r2SCAN run on Ta-W-Mo compound TaWMo3 (space group Cm, No. 8), (010) surface plane, 4.5 Å film finished: work function Φ = 4.51 eV
PBEsol run on ordered Al0.25Ga0.75N (space group P3m1, No. 156) finished: volume per atom = 11.1 A^3/atom